| formula | symmetry | system | functional | result |
|---|---|---|---|---|
| Cu2ZnGeTe4 | I-4 | interstitial N | the study of a defect (r²SCAN, against HSE06's band edges) | mid-gap defect formation energy in the most favourable chemical-potential limit 3.59 eV; interstitial formation energy at mid-gap (elemental reference) 2.56 eV |
| In16Sc15SbO48 | #146 | - | r²SCANh | calculated E_g^SOC 2.67 eV; calculated density 5.78 g/cc; ΔE vs. competing phases 54 meV per atom |
| Cr47C48Sb | #189 | - | r2SCAN meta-GGA | magnetization M 0.00 μ_B/atom |
| Ga2GeO5 | #63 | - | HSE06 hybrid DFT | calculated min. direct gap 4.69 eV; calculated E_g^SOC 4.49 eV |
| Nb10C7 | #12 | (10-1)-oriented surface | DFT-LDA | E_vac − E_F 4.13 eV |
| Zn2Ca2P3 | #12 | (10-1)-oriented surface | r2SCAN meta-GGA | E_surf 0.67 J/m² |
| Hf7CeBa16O32 | #123 | - | PBE0 | average volume per atom 16.9 Å³ per atom |
| anti-ThCr2Si2-type BiCe2O2 | - | (103)-oriented surface | r²SCAN+rVV10 | E_vac − E_F 3.60 eV |
| alpha-sodium metavanadate | - | (010)-oriented surface | r2SCAN meta-GGA | E_surf 0.40 J/m² |
| Ag8CeLa7O16 | #166 | - | B3LYP | average volume per atom 20.0 Å³ per atom |
| ferric titanate | #15 | (10-1)-oriented surface | r2SCAN meta-GGA | E_surf 0.96 J/m² |
| Sm2Rh3Zn | R-3m | (01-15) surface | r2SCAN meta-GGA | E_surf 1.63 J/m² |
| Hf4BN3 | Pm-3m | - | r²SCAN, Reuss's bound at 300 K | r2SCAN-calculated K_Reuss at 300 K 242.4 GPa |
| SnBa3O5 | #130 | K_Ba defect | the study of a defect (r²SCAN, against HSE06's band edges, with one trapped carrier's self-interaction removed) | mid-gap defect formation energy in the most favourable chemical-potential limit -0.37 eV |
| Th2Ge3 | Fmmm | no spin | r2SCAN meta-GGA | E_f -0.76 eV/atom |
| SrHfAs2O8 | #12 | - | r2SCAN meta-GGA | calculated density 5.07 g/cc; ΔE vs. competing phases 7 meV per atom; E_coh 5.45 eV/atom |